DFT results

r2SCAN+rVV10 run on CsSnIF₂ (#6) finished: mean atomic volume = 32.0 Å³/atom
r²SCAN run on Cu₃BS₄ (#121) finished: B0 = 103 GPa
r²SCAN run on HfZr4TiSi4 (P4/m) finished: 5d orbital population per Hf atom (occupied states) = 3.1, EF-referenced center of mass of the occupied Hf 5d partial DOS = -1.60 eV, 4d orbital population per Zr atom (occupied states) = 3.2, EF-referenced center of mass of the occupied Zr 4d partial DOS = -2.01 eV, 3d orbital population per Ti atom (occupied states) = 2.8, EF-referenced center of mass of the occupied Ti 3d partial DOS = -1.19 eV
r²SCAN run on Pd₂CuAu₂ (#12) finished: average interband dielectric loss factor ε″ over the 800–2500 nm band = 36
r²SCAN run on LaOs₄B₄ (#86) finished: Bader partial charge averaged over La sites = 1.64 e, Bader partial charge averaged over Os sites = -0.24 e, Bader partial charge averaged over B sites = -0.18 e
r²SCAN run on Pd₆AuGa₂ (#69) finished: resistivity × MFP, worst axis = 12.5 ×10⁻¹⁶ Ω m²
r2SCAN + spin-orbit coupling run on SrYCuS₃ (#62) finished: valence-band spin-splitting energy = 0.00 meV, spin-splitting coefficient αVB = 0.00 eV Å, energy separation of the spin-split conduction bands = 0.00 meV, coefficient α of the linear-in-k spin splitting in the conduction band = 0.00 eV Å
HSE run on InF₄ (#12) finished: computed minimum direct band gap = 6.51 eV, computed energy gap including spin-orbit interaction = 6.49 eV